Simulation summary

We ran scalar-relativistic r2SCAN on an isolated H⁰–S⁰ atom pair (lowest-energy electronic solution found, classical scattering integral over the repulsive part of the pair potential, S impact on H at rest, energy as E$_{lab}$) (remark: not checked against measurements) and found that its nuclear stopping power per unit atomic number density at 3281 eV is 143 eV Å², its nuclear stopping power per unit atomic number density at 9842 eV is 166 eV Å², its nuclear stopping power per unit atomic number density at 32806 eV is 152 eV Å² and its nuclear stopping power per unit atomic number density at 98417 eV is 117 eV Å².
We ran scalar-relativistic r2SCAN on an isolated pair of neutral Ni and Tc atoms (lowest electronic state found, classical scattering by the repulsive part of the potential, Tc striking Ni at rest, by laboratory energy) (remark: not checked against measurements) and found that its nuclear stopping power per unit atomic number density at 267 eV is 465 eV Å², its nuclear stopping power per unit atomic number density at 800 eV is 899 eV Å², its nuclear stopping power per unit atomic number density at 2668 eV is 1720 eV Å² and its nuclear stopping power per unit atomic number density at 8004 eV is 2790 eV Å².